Simulation summary

Compound  Space group  Case  Method  Calculated gap between filled and empty levels [eV]
stannite Cu2CdGeSe4  I-42m  Ag_{Cu} center, 1-in-8 replacement  vdW-DF3-opt2  0.000